[r2SCAN] Ba3In4Sn4 (space group Immm), (001) surface, ending in Sn over 2 In: outer atoms move out from slab middle (Sn) = 0.01 Å
[r2SCAN] SrMgAu₂Ga₂ (101̄0) (space group P3̄m1, no. 164), terminated by a half-occupied layer of SrMg, with AuGa beneath: outer atoms move out from slab middle (Sr) = -0.32 Å, outer atoms move out from slab middle (Mg) = -0.18 Å
[r2SCAN] SrAlO(BO₃) (space group Pccn, no. 56), (110) slab, O-terminated, with O beneath: outer atoms move out from slab middle (O) = -0.64 Å
[r2SCAN] Y₆PdZn₅ (100) (space group Immm, no. 71), Y₆PdZn₅-terminated, with Y₆PdZn₅ beneath: outer atoms move out from slab middle (Y) = 0.01 Å, outer atoms move out from slab middle (Pd) = -0.45 Å, outer atoms move out from slab middle (Zn) = -0.08 Å
[r2SCAN] anti-CdI2-type Ag₂F (011̄1), Ag₂F-terminated, with Ag₂F beneath: outer atoms move out from slab middle (Ag) = -0.02 Å, outer atoms move out from slab middle (F) = 0.12 Å
[r2SCAN] DyPd₂Ga (001) (space group Pnma, no. 62), terminated by 2 Pd, with DyGa beneath: outer atoms move out from slab middle (Pd) = -0.45 Å
[r2SCAN] NaGaH₄ (100) (space group Cmcm, no. 63), H-terminated, with NaGaH₂ beneath: outer atoms move out from slab middle (H) = -0.04 Å
[r2SCAN] Ca₅Cu₆O₁₂ (001) (space group P2/c, no. 13), terminated by a half-occupied layer of Cu, with O and Ca beneath: outer atoms move out from slab middle (Cu) = -0.51 Å
[r²SCAN+U+rVV10] NiRe₂O₈ (110) (space group C2/m, no. 12), terminated by a half-occupied layer of O, with a half-occupied layer of O and Re beneath: outer atoms move out from slab middle (O) = 0.12 Å
[r2SCAN] CaSc₄Rh₅ (001) (space group P4/mmm, no. 123), terminated by a half-occupied layer of Ca, with Rh beneath: outer atoms move out from slab middle (Ca) = -0.17 Å
[r2SCAN] BaTa₂O₆ (110) (space group Pbam, no. 55), terminated by a half-occupied layer of Ba, with O beneath: outer atoms move out from slab middle (Ba) = -0.40 Å
[r2SCAN] SrCuAs (101̄2) (space group P6₃/mmc, no. 194), CuAs-terminated, with 2 Sr beneath: outer atoms move out from slab middle (As) = -0.13 Å, outer atoms move out from slab middle (Cu) = -0.23 Å
[r2SCAN] Mg₃V₂O₈ (010) (space group Cmce, no. 64), terminated by a half-occupied layer of MgO₂, with VO₂ beneath: outer atoms move out from slab middle (Mg) = -0.94 Å
[r2SCAN] Ca₃Ir₂C (131) (space group C2/c, no. 15), Ca₃IrC-terminated, with Ir beneath: outer atoms move out from slab middle (Ir) = -0.27 Å, outer atoms move out from slab middle (C) = -0.10 Å
[r²SCAN+U] 2H-BaMnO₃ (213̄0) (space group P6₃/mmc, no. 194), O-terminated, with O, Ba and O beneath: outer atoms move out from slab middle (O) = -0.14 Å
[r2SCAN] PuNi3-type YIr₃ (0001), terminated by a half-occupied layer of Ir, with Y beneath: outer atoms move out from slab middle (Ir) = -0.08 Å